Computed values

GGA-PBEsol gives Ta7Ru (space group Im-3m) a volume of 17 Å³ per atom.

r²SCAN gives Ca$_6$SiGe$_5$ (space group #5) a volume of 25 Å³ per atom.

r²SCAN-L predicts that Li$_8$Ag intermetallic (space group #139) has a volume of 18 Å³ per atom.

rev-vdW-DF2 gives Fe$_2$AsI (space group #160) (remark: doubtful: the run may have ended in a false, metastable or unconverged electronic or spin state) a volume of 21 Å³ per atom.

r²SCAN predicts that Mg4ZnHgAs4 (space group P3m1) (-4.5% uniaxial strain along [0001]) has a volume of 20 Å³ per atom.

r²SCAN predicts that Ga$_3$Al$_5$N$_7$P (space group #156) has a volume of 12 Å³ per atom.

GGA-PBEsol predicts that Mo$_4$Cr$_3$WMn$_4$In$_4$ (space group #215) has a volume of 15 Å³ per atom.

r²SCAN gives niobium molybdenum carbide (NbMo$_2$C$_2$) (space group #166) a volume of 12 Å³ per atom.

HSE06+D3 gives SiHBr3 (space group P63) (at 2 GPa) a volume of 26 Å³ per atom.

rSCAN predicts that L11 PtCu has a volume of 14 Å³ per atom.

OFR2 predicts that nickel tin antimonide (Ni$_4$SnSb) (space group #99) has a volume of 14 Å³ per atom.

PET-OMat-S (machine-learned potential) gives PtCo$_3$ intermetallic (space group #44) a volume of 12 Å³ per atom.